Simulation summary

Crystal	Space group	Method	Remark	Result
neodymium platinum antimonide NdPtSb	P63mc, hexagonal	r2SCAN	4f moments left out	net magnetic moment 0.00 μB per atom
ruthenium vanadium oxide RuVO4	Cmmm, orthorhombic	r2SCAN	-	net magnetic moment 0.15 μB per atom
Cs2Be3S4	Ibam	PBE	-	formation energy -1.10 eV per atom
vacancy-ordered double perovskite HfCs2Br6	Fm-3m, cubic	HSEsol	-	volume 35.8 Å³ per atom
Li-Y-Pd-Sn compound LiYPdSn	F-43m, cubic	HSE06	-	formation energy -0.94 eV per atom
AlIr4RhSc2B2	Cmmm, orthorhombic	r2SCAN	-	net magnetic moment 0.00 μB per atom
SiH2S	P21/c, monoclinic	r²SCAN+D4	-	volume 15.0 Å³ per atom
strontium cobalt gallium oxide Sr2CoGaO5	Cc, monoclinic	r²SCAN+U	-	net magnetic moment 0.00 μB per atom
cobalt manganese fluoride CoMnF6	P21/c, monoclinic	r²SCAN+U	-	volume 12.2 Å³ per atom
sodium strontium selenide Na2SrSe2	P-3m1, trigonal	r²SCAN+rVV10	-	density 3.54 g/cm³; energy above competing phases 20 meV/atom; cohesive energy 3.61 eV/atom
nickel aluminum boride Ni3AlB	Pm-3m, cubic	r2SCAN	-	bulk modulus 196 GPa
strontium zinc osmium oxide SrZnOsO5	C2/c, monoclinic	r2SCAN	-	computed band gap 0.00 eV
niobium chloride NbCl	P63/m, hexagonal	HSE06	-	computed band gap 0.00 eV
lanthanum yttrium oxide La3YO6	Pm, monoclinic	r2SCAN	-	electron mass in the lightest direction 1.32 mₑ; electron mass in the heaviest direction 2.16 mₑ; density-of-states mass of the electrons 2.52 mₑ; electrons' distance to the next band at their edge 0.46 eV; electrons' least distance to the next band, among the states near their edge 0.19 eV; hole mass in the lightest direction 1.24 mₑ
rhodium antimonide Rh2Sb	Pnma, orthorhombic	HSE06	-	computed band gap 0.00 eV
Ti-Nb-Sn compound TiNb2Sn	P42/mmc, tetragonal	PBE	-	formation energy -0.20 eV per atom